hafnium beryllium arsenide Hf2BeAs2 (space group P6_3/mmc) by DFT (r2SCAN) → total magnetic moment per atom 0.00 μB per atom